Simulation summary

## F6 Mg1 Mn1 Rb2 (P4/mmm, no. 123), (001) plane strained biaxially by +0.5%
r²SCAN results
remark: not the ground state
largest on-site spin moment: 4.619 Bohr magnetons
elastic strain energy: 0.163 meV/atom
direction-averaged in-plane stress σ<sub>ip</sub> (positive for tension): 0.722 GPa

## F6 Ir1 Na2 (P-31m, no. 162), P = 10 GPa
HISS results
largest on-site spin moment: 0.644 Bohr magnetons

## Co1 Ni1 O4 Zn1 (Imma, no. 74), P = 5 GPa
HSE results
largest on-site spin moment: 0.874 Bohr magnetons

## Mg1 Mn3 S1 Se1 Te2 (Cm), same cell size and shape as MgCd3SeSTe2
BLYP results
largest on-site spin moment: 4.716 Bohr magnetons

## O4 U1 Y1 (I4<sub>1</sub>/amd, no. 141)
GGA-PBEsol results
largest on-site spin moment: 0.890 Bohr magnetons

## Cr2 N4 Ta1 Ti1 (Cm, no. 8)
mBEEF results
remark: doubtful: the cells may differ in a second way, such as a distortion that only some of them made, so their differences needn't come from the stated change
largest on-site spin moment: 2.674 Bohr magnetons

## H6 Na1 Pr1 Ru1 (F-43m, no. 216)
r²SCAN+SOC results
largest on-site spin moment: 1.846 Bohr magnetons
largest single-atom μ<sub>orb</sub> (magnitude): 0.257 Bohr magnetons

## Ni2 Np1 Si2 (I4/mmm, no. 139), (110) plane strained biaxially by +0.75%
GGA-PBEsol results
remark: doubtful: the result may have an error that comes from the set-up or the analysis
largest on-site spin moment: 3.232 Bohr magnetons

## La2MnZnAs2S2 (P-4m2), +0.5% biaxial strain in the (100) plane
HSEsol results
largest on-site spin moment: 4.232 Bohr magnetons

## Ge1 Mn1 Te4 Tl2 (I-42m, no. 121)
DFT-LDA results
largest on-site spin moment: 4.624 Bohr magnetons

## Cu1 Fe1 O4 Sr2 (C2/m, no. 12), P = 4.5 GPa
r²SCAN+rVV10 results
largest on-site spin moment: 2.595 Bohr magnetons

## I4 Mg1 V1 (C2/m, no. 12), magnetic configuration: parallel
r²SCAN+D3(BJ) results
largest on-site spin moment: 2.577 Bohr magnetons